DFT results

1. hydroxylated β-Ga2O3(010) (5.8 terminal OH/nm², 5.8 bridging OH/nm²), surface Ga atom (bonded to 4 O, and to O of the adsorbate; 1.9 Å below the adsorbate-free surface's top heavy atom) beside the adsorbed product of the step OH* + MeSO3H → O3SMe* + H2O, at a coverage of 0.73/nm²: HSE06 ΔSCF on r²SCAN+rVV10 geometries (remark: its lab check passed, but had no case like this; its calibration, in a metal, may not carry over; the product may have lower forms) core-level Ga 2p3/2 binding energy (from the vacuum level of the adsorbate-free surface, calibrated to one measured line) 1123.18 eV